Calculated properties

PuSc$_{3}$S$_{6}$ in P2$_{1}$/m by DFT-r2SCAN => magnetization M 0.00 μB per atom
PdNi$_{7}$Fe$_{4}$ in P$\bar{1}$ by DFT-r2SCAN => magnetization M 1.44 μB per atom
K2NpW3O12 in R-3m by DFT-r2SCAN => magnetization M 0.00 μB per atom
RbCuMgF6 in Imma by DFT-r2SCAN => magnetization M 0.00 μB per atom
RbNpO$_{11}$N$_{3}$ in R$\bar{3}$c by r2SCAN+U => magnetization M 0.06 μB per atom
Ga$_{3}$Cr$_{4}$Zr$_{2}$C$_{3}$ in C2/c by DFT-r2SCAN => magnetization M 0.00 μB per atom
Ga$_{9}$Co$_{3}$Gd$_{2}$ in Cmcm by DFT-r2SCAN => magnetization M 0.00 μB per atom
Al$_{9}$Fe$_{2}$Sr in P6/mmm by DFT-r2SCAN => magnetization M 0.00 μB per atom
PtMn$_{2}$Cr in P4/mmm by DFT-r2SCAN => magnetization M 1.00 μB per atom
La$_{2}$BaSb$_{2}$ in P4/mbm by r2SCAN+rVV10 => magnetization M 0.00 μB per atom
SnRh$_{2}$Sc$_{6}$ in Immm by DFT-r2SCAN => magnetization M 0.00 μB per atom
PuPd$_{2}$O$_{6}$ in P$\bar{3}$1m by DFT-r2SCAN => magnetization M 0.00 μB per atom
AlGa$_{3}$Ti$_{6}$ in P2$_{1}$/m by DFT-r2SCAN => magnetization M 0.01 μB per atom
PuAc$_{3}$Cs$_{3}$S$_{8}$ in R$\bar{3}$m by r2SCAN+rVV10 => magnetization M 0.27 μB per atom
YHfCo2Zn in Imm2 by DFT-r2SCAN => magnetization M 0.00 μB per atom
WCoSrO$_{6}$ in C2 by r2SCAN+U => magnetization M 0.00 μB per atom